## PbCdSeTe [R3m, rhombohedral], (11-20) facet, d_slab = 8.7 Å
PBE results
surface energy: 0.14 J m-2